Simulation summary

- SrAu3Ge (P4/nmm), r2SCAN structure: r2SCAN+SOC + Boltzmann transport with a constant mean free path (remark: the same calculation in r2SCAN missed its lab check) nH(295 K) from the magnitude of the mean Hall coefficient 3.96 ×10²² cm⁻³, Hall mobility at 295 K divided by the mean free path in nm 1.00 cm² V⁻¹ s⁻¹
- monoclinic SrHg₂Sn₂ (C2/m, monoclinic), crystal structure from r²SCAN, cell edges b, c, a in order of increasing length: r2SCAN+SOC + Boltzmann transport with a constant mean free path (remark: the same calculation in r2SCAN missed its lab check) nH(295 K) from the magnitude of the mean Hall coefficient 1.44 ×10²² cm⁻³, Hall mobility at 295 K divided by the mean free path in nm 0.959 cm² V⁻¹ s⁻¹